the gas-phase dissociative electron attachment e⁻ + Ta(O)Me2 → TaMe2 + O⁻ by r2SCAN-D4//ωB97X-D3(BJ) (remark: not checked against measurements) → reaction threshold energy from thermochemistry at 0 K 6.93 eV
one Zr atom on free-standing monolayer 1H-WS2 with two S vacancies, one in each face and as close as they can be by RPBE on r2SCAN+rVV10 geometries (remark: the same calculation in r2SCAN+rVV10 missed its lab check) → maximum binding energy over all sites, relative to the free atom (positive = bound) 5.04 eV, transition-state energy relative to the isolated atom, for passage through the sheet 0.24 eV, energy of the lowest-energy site referenced to the adatom on the pristine sheet -3.28 eV, saddle-point energy for permeation through the sheet, relative to an adatom on the pristine sheet 2.00 eV
oxygen vacancy near the Al2O3/Si(001) interface, 6.7 Å into the amorphous Al2O3 film, measured from interface 1 (top (001) surface of Si in contact with Al2O3), site with 3-fold coordination to Al by TASK (remark: one site in one model; shallow levels aren't counted; includes a wider rearrangement of the stack; a lower structure may be missing) → thermodynamically stable charge state with the Fermi level at the Si valence band maximum 2 e, thermodynamically stable charge state for E_F at the Si CBM 0.00 e
a free-standing (110) film of 3 cation layers cut from cubic (Fm-3m) HfO2, bare, held to its symmetry by HSE06 on r2SCAN+rVV10 geometries (remark: not checked against measurements) → E(parent bulk) − E(monoclinic P21/c bulk) 237.2 meV per cation